N at the Ir/TiN coincidence phase boundary with (111) planes facing each other and Ti-terminated TiN, interfacial solute density of one atom per 1.02 nm², 16:13 surface cells in coincidence at 13.9°, TiN side strained by 0.8% and 0.8%; r²SCAN (remark: not checked against measurements; an idealized interface, with no sites tried inside the TiN; the conductor would break within itself first); fracture-surface segregation energy of an interstitial solute relative to bulk Ir, solute on the TiN side (negative if bound): -5.48 eV
H at the Σ5 symmetric tilt grain boundary on the (310) plane with [001] tilt axis in fcc Ir, solute coverage of one atom per 0.94 nm²; r²SCAN (remark: not checked against measurements); surface segregation energy from an interstitial site in bulk Ir, solute at its most stable site on either fracture surface (negative if bound): -1.87 eV
B at the coincidence interface of Ir(111) with Al-terminated α-Al2O3(0001), one solute atom per 0.77 nm², matched at 3:1 surface cells, rotated by 30°, Al2O3 strained by -1.1% and -1.1%; r²SCAN (remark: not checked against measurements; an idealized interface, with no sites tried inside the Al2O3; the cell's two interfaces act on each other across the thin layer); free-surface segregation energy from an interstitial site in bulk Ir (negative if bound), solute on the Ir fracture surface: -1.39 eV
N at the Ir(111)/3C-SiC(111) coincidence interface with Si-terminated SiC, interfacial solute density of one atom per 0.77 nm², 4:3 surface cells in coincidence at 30°, SiC side strained by 1.9% and 1.9%; r²SCAN (remark: not checked against measurements; an idealized interface, with no sites tried inside the SiC; the conductor would break within itself first; includes a transfer of charge that parted faces wouldn't have); fracture-surface segregation energy of an interstitial solute relative to bulk Ir, solute on the SiC side (negative if bound): -3.85 eV
hydrogen at the coincidence-lattice interface of iridium (111) with the tantalum-terminated (0001) face of WC-type TaN, interfacial solute density of one atom per 1.02 nm², 16:13 surface cells in coincidence at 13.9°, TaN side strained by 2.7% and 2.7%; r²SCAN (remark: not checked against measurements; an idealized interface, with no sites tried inside the TaN; the host has moments that may be an artifact; the conductor would break within itself first); fracture-surface segregation energy of an interstitial solute relative to bulk Ir, solute on the TaN side (negative if bound): -2.57 eV